First-principles data

When molecular N$_{2}$ at an interstitial site in a-InGaZnO$_{4}$ generated with a cooling rate of 3 K/ps (relative to N$_{2}$ gas with E$_{F}$ at the conduction band minimum, for a void-adjacent site whose q = 0 configuration is N$_{2}$ bound end-on to In at 2.54 Å, distal N not metal-bound) is calculated with HSE06 (relaxed in HSE06) (remark: a learned potential made the glass; not checked against measurements; without dispersion; one site in one model), the formation energy (charge 0) is 1.51 eV.
When interstitial O in a non-crystalline In-Ga-Zn mixed oxide (In:Ga:Zn = 10:1:1 by moles of metal) (site forming a peroxide in charge state 0, one O bonded to Zn (2.00 Å) and In (2.14 Å), the other to two In (2.17 and 2.41 Å), Fermi level at the CBM, relative to ½O$_{2}$) is calculated with r²SCAN (remark: a learned potential made the glass; not checked against measurements, and a related check on crystals missed; a single hole may be bound too weakly; one site in one model; a lower form of another sort isn't counted), the formation energy (charge -1) is 0.34 eV.
We ran optB88-vdW//rev-vdW-DF2 on a cyclo[C(CH)CHCHCHCH] adsorbate on Ni-terminated Ni$_{2}$Si(100) in the δ phase (setting with b < a < c) (remark: the same calculation in rev-vdW-DF2 missed its lab check) and found that its formation energy (against CH4(g) and H2(g)) is 6.10 eV.
When a single Ir atom adsorbed on Ir(111) with 2.9 preadsorbed I atoms per nm² (supercell area of 1.03 nm²) is calculated with optB88-vdW//rev-vdW-DF2 (remark: the same calculation in rev-vdW-DF2 missed its lab check on clean surfaces), the formation energy (against Ir(s)) is 1.40 eV and the change in adsorption energy from the clean surface (positive if weaker) is -0.34 eV.
We ran HISS on interstitial-type O defect near the boundary of non-crystalline Al$_{2}$O$_{3}$ on non-crystalline InGaZnO$_{4}$ (3.9 Å into the amorphous InGaZnO4 from interface 1, bonded to 1 Ga + 2 O at charge +2, bonded to 1 Ga + 2 In at charge -2, Fermi level at the VBM of amorphous InGaZnO4, against O2 molecules) (remark: one site in one model; its depth differs with its charge; not checked against measurements) and found that its formation energy (charge +2) is -2.04 eV and its formation energy (charge +1) is -0.90 eV.
When SiCl$_{2}$F(ads) on the mixed Mo–Si termination of tetragonal MoSi$_{2}$(110) is calculated with RPBE//rev-vdW-DF2 (remark: the same calculation in rev-vdW-DF2 missed its lab check), the formation energy (against HF(g), SiH4(g), HCl(g) and H2(g)) is -2.96 eV.
We ran HSE06 (relaxed in HSE06) on interstitial fluorine in amorphous gallium zinc oxide (Ga:Zn = 2:1) (site occupied as fluoride at defect charge -1, F shared by two Ga cations 1.84 and 2.22 Å away, electron chemical potential at the CBM, ½F$_{2}$ reference state) (remark: a learned potential made the glass; not checked against measurements; one site in one model) and found that its formation energy (charge -1) is -3.39 eV.
We ran HISS on interstitial H near the interface of amorphous Al2O3 on amorphous InGaZn4O7 (4.0 Å into the amorphous Al2O3 from interface 1, bonded to 1 O at charge +1, bonded to 2 Al at charge -1, Fermi level at the VBM of amorphous InGaZn4O7, against H2 molecules) (remark: one site in one model; not checked against measurements) and found that its formation energy (charge +1) is -3.43 eV and its formation energy (charge -1) is 5.27 eV.
We ran HSE06 (relaxed in HSE06) on interstitial F in a non-crystalline In-Ga-Zn mixed oxide (In:Ga:Zn = 2:2:1 by moles of metal) (site of a threefold-coordinated fluoride anion at charge -1, F bound to Zn at 2.09 Å and In at 2.27 and 2.32 Å, E$_{F}$ at the bottom of the conduction band, with respect to ½F$_{2}$) (remark: a learned potential made the glass; not checked against measurements; one site in one model) and found that its formation energy (charge -1) is -3.36 eV.
We ran HSE on N on O's site in amorphous In-Zn oxide (In:Zn = 5:1) (at an O site originally bonded to In at 2.04 Å, In at 2.11 Å, In at 2.15 Å, Fermi level at the conduction band minimum, against ½N2 and ½O2) (remark: a learned potential made the glass; not checked against measurements, and a related check on crystals missed; one site in one model) and found that its formation energy (charge +1) is 5.46 eV and its formation energy (charge -1) is 4.29 eV.
When a silicon vacancy near the interface between SiO$_{2}$ and Si$_{0.75}$Ge$_{0.25}$(001) strained to the Si lattice (2.0 Å into the Si0.75Ge0.25 from interface 2, at a site bonded to 4 Si, Fermi level at the VBM of Si0.75Ge0.25, against Si) is calculated with HSE (remark: one site in one model; a nearby site is lower; a lower state of another sort isn't counted; includes a wider rearrangement of the stack; the carrier is trapped on other atoms nearby; not converged with the cell's size; not checked against measurements), the formation energy (charge +1) is 3.56 eV.
We ran rev-vdW-DF2 on CNH adsorbed on Si-terminated PtSi(011) (axes b < a < c) (remark: this method missed its lab check) and found that its formation energy (against CH4(g), NH3(g) and H2(g)) is 2.71 eV.